Be2HgSeTe2 [C222, No. 21] by DFT-HSE06 -> cell volume per atom 22.2 Å3/atom
Zr2BiKO6 [R3, No. 146] by HSE06+BSE -> binding energy Eb of the lowest-energy direct exciton 0.488 eV, refractive index at λ = 589 nm from the Bethe–Salpeter equation 2.260
niningerite (MgS) by DFT-r2SCAN -> a-axis lattice constant 5.194 angstrom, D_calc 2.671 g/cm^3, avg. NN distance rNN 2.597 angstrom [experimental value: a = 5.2 Å (cubic, 298 K), density = 2.68 g/cm³ (cubic, 298 K)]
LiNbO3-type SnZnO3, (11-20) in-plane biaxial strain of +0.75% by PET-OMat-S (machine-learned potential) -> cell volume per atom 11.9 Å3/atom
Ga3AsBi2 [P4/mmm, No. 123], using the Ga3PBi2 cell parameters by SCAN -> density of states within about 0.2 eV of the Fermi energy 0.445 states/eV per atom
GaCa [Pnma, No. 62] by DFT-HSE06 -> E_form -0.47 eV per atom
Al2La6NO [Fm-3m, No. 225], (110) in-plane biaxial strain of -3% by DFT-r2SCAN (remark: doubtful) -> density of states within about 0.2 eV of the Fermi energy 0.403 states/eV per atom
MnGeO2 [P4/nmm] by r2SCAN+rVV10 -> density of states within about 0.2 eV of the Fermi energy 0.070 states/eV per atom, spin polarisation in the vicinity of the Fermi level 61.21 %, highest spin moment of any atom 4.420 μB